Task: estimate the r2SCAN result for Au self-diffusion along the Σ11 (113)[1-10] symmetric tilt grain boundary in fcc Au (remark: this method missed its lab check; may depend on the cell's width).
Answer: activation energy in the easiest direction minus the bulk value -0.33 eV

Q: What does RPBE give for antimony diffusion along the Σ5 (310)[001] symmetric tilt grain boundary in fcc copper (remark: the same calculation in r2SCAN missed its lab check; may depend on the cell's width)?
A: The activation energy in the easiest direction minus the bulk value is -0.24 eV and the E_a,gb(min) − E_a,bulk + ΔE_seg is -1.07 eV.

Task: estimate the RPBE result for Rh self-diffusion along the coincidence interface of Rh(111) with N-terminated WC-type TaN(0001) (16:13 supercell match, relative rotation 13.9°, with the strain (1.5% and 1.5%) applied to TaN) (remark: the same calculation in r2SCAN missed its lab check; an idealized interface; may depend on the cell's width).
Answer: activation energy in the easiest direction minus the bulk value -1.94 eV

Q: What does r2SCAN give for Ag self-diffusion along the Σ17 (410)[001] symmetric tilt grain boundary in fcc Ag (remark: this method missed its lab check; may depend on the cell's width)?
A: The activation energy in the easiest direction minus the bulk value is -1.24 eV.